We ran r2SCAN+rVV10 on Cs2NaAu3Bi2 (space group R3m) and found that its modulus of rigidity (G) is 3.2 GPa and its Young's modulus (Y) is 9.2 GPa.
When Tc2U (space group Cmcm) is calculated with DFT-r2SCAN, the modulus of rigidity (G) is 20 GPa and the Young's modulus (Y) is 58 GPa.
We ran DFT-r2SCAN on Pt2SiY (space group Pnma) and found that its modulus of rigidity (G) is 53.6 GPa and its Young's modulus (Y) is 144 GPa.
We ran DFT-r2SCAN on TaW5BeGe (space group Pmm2) and found that its modulus of rigidity (G) is 142 GPa and its Young's modulus (Y) is 361 GPa.